Simulation summary

Zr4GeC2S (space group P-6m2, #187); PET-OMAD-S (machine-learned potential) (remark: without LO-TO splitting); maximum zone-center phonon frequency (no LO-TO splitting) 580 cm⁻¹